glassy Zr0.82Si0.18O2 | r2SCAN with HSE06's shift (remark: a learned potential made the glass) | calculated Tauc gap: 5.19 eV | refractive index at 633 nm: 2.091
glassy Ta0.51Al0.49O2.01 | r2SCAN with HSE06's shift (remark: a learned potential made the glass) | calculated Tauc gap: 4.97 eV | refractive index at 633 nm: 1.907
amorphous Bi46Al40Te14 oxide | r2SCAN with HSE06's shift (remark: a learned potential made the glass) | calculated Tauc gap: 3.56 eV | refractive index at 633 nm: 2.140
amorphous Ta55Si32La13 oxide | r2SCAN with HSE06's shift (remark: a learned potential made the glass) | calculated Tauc gap: 4.91 eV | refractive index at 633 nm: 1.918
glassy Hf0.52Ti0.27Sr0.21O1.79 | r2SCAN with HSE06's shift (remark: a learned potential made the glass) | calculated Tauc gap: 4.43 eV | refractive index at 633 nm: 2.073
glassy silicon calcium zirconium oxynitride (Ca/(Si+Ca+Zr) = 0.26, Zr/(Si+Ca+Zr) = 0.09, N/(N+O) = 0.44) | r2SCAN with HSE06's shift (remark: a learned potential made the glass) | calculated Tauc gap: 3.73 eV | refractive index at 633 nm: 1.861
glassy Ta0.92Sc0.08O2.42 | r2SCAN with HSE06's shift (remark: a learned potential made the glass) | calculated Tauc gap: 4.72 eV | refractive index at 633 nm: 2.084
glassy silicon magnesium boron oxynitride (Mg/(Si+Mg+B) = 0.22, B/(Si+Mg+B) = 0.12, N/(N+O) = 0.43) | r2SCAN with HSE06's shift (remark: a learned potential made the glass) | calculated Tauc gap: 5.39 eV | refractive index at 633 nm: 1.754
glassy silicon oxynitride (N/(N+O) = 0.56) | r2SCAN with HSE06's shift (remark: a learned potential made the glass) | calculated Tauc gap: 4.83 eV | refractive index at 633 nm: 1.821
glassy La0.88Si0.12O1.56 | r2SCAN with HSE06's shift (remark: a learned potential made the glass) | calculated Tauc gap: 5.15 eV | refractive index at 633 nm: 2.034
glassy Al0.67Si0.33O1.67 | r2SCAN with HSE06's shift (remark: a learned potential made the glass) | calculated Tauc gap: 5.97 eV | refractive index at 633 nm: 1.606
glassy Zr0.5Te0.5O2 | r2SCAN with HSE06's shift (remark: a learned potential made the glass) | calculated Tauc gap: 4.07 eV | refractive index at 633 nm: 2.125
glassy Ta0.5Ti0.5O2.25 | r2SCAN with HSE06's shift (remark: a learned potential made the glass) | calculated Tauc gap: 4.16 eV | refractive index at 633 nm: 2.276
glassy silicon boron oxynitride (B/(Si+B) = 0.42, N/(N+O) = 0.16) | r2SCAN with HSE06's shift (remark: a learned potential made the glass) | calculated Tauc gap: 5.57 eV | refractive index at 633 nm: 1.552
glassy Hf0.75Al0.25O1.88 | r2SCAN with HSE06's shift (remark: a learned potential made the glass) | calculated Tauc gap: 5.51 eV | refractive index at 633 nm: 1.996
glassy silicon calcium oxynitride (Ca/(Si+Ca) = 0.16, N/(N+O) = 0.18) | r2SCAN with HSE06's shift (remark: a learned potential made the glass) | calculated Tauc gap: 5.80 eV | refractive index at 633 nm: 1.607